## C8H7BrO2 (space group P-1, #2), pressurized to 6 GPa
rVV10 results
average electron effective mass: 4.09 mₑ

## NiAs-type MgTe (space group P63/mmc), -0.5% uniaxial strain along [1-100]
HSE06 hybrid DFT results
average electron effective mass: 0.27 mₑ

## C6H3Cl2NO2 (space group P21/m, #11), pressurized to 2 GPa
AM05 results
average electron effective mass: 2.14 mₑ

## carbon dioxide phase III, under uniaxial strain of -1.2% in the [100] direction
rev-vdW-DF2 results
average electron effective mass: 0.73 mₑ